crystal & space group & case & method & remark & result \\
\hline
S occupying Al sites at a symmetric tilt boundary in CsCl-type NiAl (Σ = 5, boundary plane (310), tilt axis [001]) & - & solute coverage of 1.29 nm⁻² & DFT-r2SCAN & - & minimum S-Ni distance 2.24 angstrom; minimum S-Al distance 2.45 angstrom; GB expansion along the plane normal, referenced to the clean GB -0.03 angstrom \\
amorphous Si4O5N2 & - & one HCl molecule, at one cell's lowest site, centred 2.72 Å from the nearest atom of the undisturbed glass, closest contact H to O 2.23 Å & r2SCAN+rVV10 & not checked against measurements; a learned potential made the glass; for the intact gas, which may also react with the glass & solution energy (relative to the free gas, negative if bound) -0.20 eV; change in zero-point energy on dissolution 0.06 eV \\
near-interface Si dangling bond with three C back-bonds at SiO2/4H-SiC(11-20) & - & 0.8 Å into the 4H-SiC from interface 2, total charge +1, reaction: Si-H + H in a bond of the channel → bare Si + H2 & DFT-r2SCAN & one path at one site in one model; an end point may not be fully relaxed; the path dips below its start; the same calculation in HSE06 missed its lab check & reaction energy -0.40 eV \\
CH3NH(ads) → CH3(ads) + NH(ads) on Ru(0001) & - & - & harmonic transition-state theory on r2SCAN+rVV10//rev-vdW-DF2 & the same calculation in rev-vdW-DF2 missed its lab check on barriers & log10 of the forward rate constant in s⁻¹ at 200 °C -0.1; log10 of the forward rate constant in s⁻¹ at 300 °C 2.2; log10 of the forward rate constant in s⁻¹ at 400 °C 3.9; log10 of the reverse reaction rate per site in s⁻¹ at unit coverages and 300 °C -8.2 \\
reduced-density amorphous InGaZnO4 (ρ = 5.24 g cm⁻³) & - & Zn atom (bonded to 4 O at 1.88 to 1.99 Å), defect-free quenched configuration #1 & HSE06 on r2SCAN geometries & such values missed their lab check; a learned potential made the glass & C_Q(⁶⁷Zn) -23.1 MHz \\
(11-24) twin in WC-type MoP & - & - & RPBE & not checked against measurements & interfacial energy of the grain boundary 1.614 J/m^2 \\
carbon-doped oxide (SiCOH) with one CH3 for every three Si (amorphous Si30C10O55H30 model) & - & reaction Si-CH3 + H2 → Si-H + CH4 of one molecule with one Si-CH3 bond, for one 1.84 Å Si–C bond selected for low transition-state energy, attacked Si coordinated by 3 O and 1 C, leaving C by 3 H and 1 Si, at 109°, 110° and 115° to the breaking bond & rev-vdW-DF2 on r2SCAN+rVV10 geometries & not checked against measurements; the glass is a bond-switching model & reactant complex energy with respect to the isolated molecule and the empty glass -0.09 eV \\
GaN, layered hexagonal, buckling suppressed by constraint, La dopant on 4.17% of cation sites & - & fully relaxed, single Ga46La2N48 SQS & DFT (LDA) & not checked against measurements & cell length a 3.318 angstrom; lattice constant c 4.711 angstrom \\
amorphous Ga2O3 & - & Ga atom (neighbours O at 1.86, 1.88, 1.91, 2.02 and 2.06 Å; nearest metal Ga at 2.90 Å; 4.49 Å from the defect) at an O vacancy holding one H (charge 0; as H on metal; the missing O was bonded to 3 Ga; nearest metals Ga at 1.4 Å, Ga at 1.8 Å, Ga at 2.6 Å, Ga at 3.4 Å and Ga at 3.5 Å) & DFT-r2SCAN & a learned potential made the glass; this form is never the stable one in HSE06 & atomic s spin population ρ_s in the PAW sphere 0.002 electrons; α minus β p-electron population in the atom's PAW sphere 0.003 electrons; d component of the site-projected spin magnetisation (PAW sphere) 0.002 electrons \\
CH2C(C)CCH adsorption on Ru/Si-terminated CsCl-type RuSi(110) & - & - & optB88-vdW//rev-vdW-DF2 & the same calculation in rev-vdW-DF2 missed its lab check & formation energy ΔE_f with respect to gaseous CH4 and H2 7.30 eV \\
Os2Al3 & I4/mmm & jump of one host Al atom into a neighboring Al vacancy, diffusion step of 2.68 Å between crystallographically equivalent Al sites, Wyckoff position 4e, displacement -0.5, -0.5, 0.11 in lattice coordinates & PBEsol + a wind-force scattering model & the same calculation in r2SCAN missed its lab check; its sign is often wrong in transition metals & wind effective charge–resistivity product K for current along the hop direction (negative if the atom is pushed with the electrons) -119 μΩ-cm \\
bare (001)-oriented monoclinic HfO2 surface & - & ordered monolayer of the carboxylic acid C12H24O2 (R-COOH → RCOO* + H*, R = undecyl, H* on a surface anion), 2.53 molecules per square nanometre, with 2 in the computational cell & optB88-vdW on rev-vdW-DF2 geometries & this kind of calculation missed its lab check; such changes were mostly too negative; includes a rearrangement of the surface & ΔΦ (vacuum level shift, no band bending) -1.74 eV \\
amorphous TiO2 with 4.1 OH per nm² & - & reaction O-H* + TiCl4 → O-TiCl3* + HCl at a full inhibitor layer of butanethiol (bound by BuSH + OH* → C4H9S* + H2O; 2.7 per nm²), 1.46 nm² cell & ωB97M-V//r2SCAN+rVV10 & not checked against measurements; one patch of a glass that a learned potential made & reaction energy to the adsorbed products, relative to the separated reactants -0.75 eV \\
β-Si3N4(0001) with 6.0 NH2 and 6.0 NH per nm² & - & C atom (in C9H24HfN3; bonded to 3 H and C; one of 3 alike) of the adsorbed product of the step N-H* + Hf(NEtMe)4 → N-Hf(NEtMe)3* + HNEtMe, coverage 0.67 per nm² & HSE06 ΔSCF on r2SCAN+rVV10 geometries & not checked against measurements; the product may have lower forms & ΔBE(C 1s) vs. C bonded to 3 H and 1 C in Hf(NEtMe)4(g) -1.40 eV \\
the gas-phase dissociative ionization e⁻ + GaH3(NHMe2) → GaH2(NHMe2)⁺ + H + 2 e⁻ & - & - & r2SCAN-D4//ωB97X-D3(BJ) & not checked against measurements & reaction threshold energy from thermochemistry at 0 K 8.94 eV \\
LaRhSn & P-62m & r2SCAN-optimized geometry & LAK + Boltzmann transport with a constant mean free path & the same calculation in r2SCAN missed its lab check & apparent Hall density at T = 295 K based on the magnitude of the average R_H 3.45 ×10²² cm⁻³; Hall mobility per nm of mean free path at 295 K 0.882 cm2/V·s \\